Simulation summary

| crystal | symmetry | theory | DD-r²SCANH E_g(min. direct) − E_g(fundamental) [eV] |
|---|---|---|---|
| VLi5Si2O9 | P1 | DD-r2SCANH | 0.10 |
| GaZn2AgTe4 | P-42m | DD-r2SCANH with spin-orbit coupling | 0.11 |
| wurtzite-stannite ZnCu2SiS4 | - | DD-r2SCANH with spin-orbit coupling | 0.00 |
| Na2NiSe2 | Cmc21 | DD-r2SCANH with spin-orbit coupling | 0.49 |
| CuLuS2 | P21/c | DD-r2SCANH with spin-orbit coupling | 0.00 |
| Ba2NO6H3 | P-62m | DD-r2SCANH with spin-orbit coupling | 0.00 |
| GeF2 | P212121 | DD-r2SCANH with spin-orbit coupling | 0.41 |
| Zn2B2O5 | P-1 | DD-r2SCANH with spin-orbit coupling | 0.01 |
| RhPS | P213 | DD-r2SCANH with spin-orbit coupling | 0.25 |
| CuLuSrTe3 | Cmcm | DD-r2SCANH with spin-orbit coupling | 0.31 |
| SnNaCl3 | Pnma | DD-r2SCANH with spin-orbit coupling | 0.08 |
| BaSeO4 | I41/a | DD-r2SCANH with spin-orbit coupling | 0.14 |
| TaRb3S4 | Pnma | DD-r2SCANH with spin-orbit coupling | 0.00 |
| NaLaW2O8 | I-4 | DD-r2SCANH with spin-orbit coupling | 0.09 |
| cristobalite-type BPO4 | - | DD-r2SCANH | 0.25 |
| Rb2TaO4H | Cm | DD-r2SCANH with spin-orbit coupling | 0.70 |
| Zn2SbI | P-4m2 | DD-r2SCANH with spin-orbit coupling | 0.00 |
| Li7BiO6 | R3m | DD-r2SCANH with spin-orbit coupling | 0.14 |
| ZnSr2TeO6 | C2/m | DD-r2SCANH with spin-orbit coupling | 0.00 |
| RhAlO3 | R-3 | DD-r2SCANH with spin-orbit coupling | 0.04 |
| ScTeBr | Pmmn | DD-r2SCANH with spin-orbit coupling | 0.11 |
| Ga3Zn2Li2P5 | I-4m2 | DD-r2SCANH with spin-orbit coupling | 0.13 |
| Cs2SnBr6 | P-3m1 | DD-r2SCANH with spin-orbit coupling | 0.08 |
| Al2ZnAs4 | P21 | DD-r2SCANH with spin-orbit coupling | 0.11 |